Cr4AlB6 (Cmmm) was studied in r2SCAN, where its compression modulus equals 230 GPa. Ba3Mo2O9 (R-3c) was studied in r2SCAN+rVV10, where its compression modulus equals 85 GPa.